When zinc-blende indium antimonide (ε_[001] = +1%, uniaxial) is calculated with CHGNet 0.3.0 (machine-learned potential), the strain energy is -0.010 meV per atom and the tension-positive uniaxial stress is -0.007 GPa.
When Ga3AlP4 (R3m) (+2.4% biaxial strain in the (0001) plane, other dimensions held) is calculated with GFN1-xTB (tight binding), the strain energy is 12.68 meV per atom and the average in-plane stress (tensile positive) is 3.596 GPa.
We ran bond-order (force field) on Cd2ZnTe3 (I-4m2) (-3% uniaxial strain along [001], other dimensions held) and found that its strain energy is 5.396 meV per atom and its tension-positive uniaxial stress is -1.837 GPa.
When Ga2NP (Cm, no. 8) (ε_[001] = +0.5%, uniaxial) is calculated with PBEsol, the strain energy is 0.149 meV per atom and the tension-positive uniaxial stress is 0.871 GPa.
We ran MACE-MPA-0 (machine-learned potential) on a two-dimensional (2D) nanosheet of tantalum tungsten selenide (TaWSe4) (+4.8% uniaxial strain along the shortest lattice vector, other dimensions fixed) and found that its strain energy is 20.29 meV per atom and its uniaxial stress (tension positive) is 4.094 N/m.
We ran CHGNet 0.3.0 (machine-learned potential) on manganese cobalt tin oxide (MnCoSn2O6) (R3, no. 146) (biaxially strained by -3% in the (0001) plane) (remark: not the ground state) and found that its strain energy is 11.88 meV per atom and its average in-plane stress (tensile positive) is -5.319 GPa.
When FeCoSi (P-3m1) (+1.2% biaxial strain in the (0001) plane) is calculated with PET-OMat-S (machine-learned potential), the strain energy is 4.043 meV per atom and the average in-plane stress (tensile positive) is 4.851 GPa.
We ran PBE on CuAu-ordered In0.5Ga0.5P (biaxially strained by -1% in the (001) plane) and found that its strain energy is 1.617 meV per atom and its average in-plane stress (tensile positive) is -1.076 GPa.
When GaAlO3 (Cm) (+1.6% biaxial strain in the (001) plane, other dimensions held) is calculated with PET-MAD-S 1.6 (machine-learned potential), the strain energy is 6.880 meV per atom and the average in-plane stress (tensile positive) is 6.675 GPa.
We ran PBEsol on tricadmium silicate (P4/nmm, no. 129) (biaxially strained by +1% in the (001) plane) and found that its strain energy is 0.879 meV per atom and its average in-plane stress (tensile positive) is 1.196 GPa.
We ran PET-OMat-S (machine-learned potential) on ordered In0.5Ga0.125Al0.375N (Cm, no. 8) (biaxially strained by -0.5% in the (001) plane) and found that its strain energy is 0.541 meV per atom and its average in-plane stress (tensile positive) is -1.341 GPa.
We ran PBE+D3(BJ) on In3GaTe2Se2 (P3m1) (+3% biaxial strain in the (0001) plane) and found that its strain energy is 10.34 meV per atom and its average in-plane stress (tensile positive) is 1.779 GPa.
When Fe2PtNi5 intermetallic (Pmmm, no. 47) (biaxially strained by -2.4% in the (100) plane) is calculated with EAM (force field), the strain energy is 7.280 meV per atom and the average in-plane stress (tensile positive) is -4.620 GPa.
We ran MACE-MPA-0 (machine-learned potential) on cobalt nickel silicide (CoNiSi4) (R-3m, no. 166) (ε_[0001] = +4.5%, uniaxial) and found that its strain energy is 16.25 meV per atom and its tension-positive uniaxial stress is 8.161 GPa.
We ran PET-OMat-S (machine-learned potential) on titanium tantalum carbide (Ti3Ta5C4) (P3m1, no. 156) (biaxially strained by -3% in the (0001) plane) and found that its strain energy is 34.98 meV per atom and its average in-plane stress (tensile positive) is -14.50 GPa.
We ran PBE on anti-CdI2-type tantalum hemicarbide (+2.4% biaxial strain in (0001), no Poisson relaxation) (remark: doubtful: it includes the strain energy of another functional's geometry) and found that its strain energy is 4.794 meV per atom.